Al6Re (space group Cmcm), interstitial Cl
functional: GGA-PBEsol
remark: not checked against measurements; a lower pair with a displaced host atom isn't counted; a host atom left its site as it relaxed
relative formation energy of Cl (most stable site = 0) under extreme Al-rich conditions, at which a native defect forms at no energy cost: 0.70 eV
relative formation energy of Cl (most stable site = 0) under extreme Re-rich conditions, at which a native defect forms at no energy cost: 0.00 eV
E_f − E_f,min for Cl sites at mid-range chemical potentials: 0.00 eV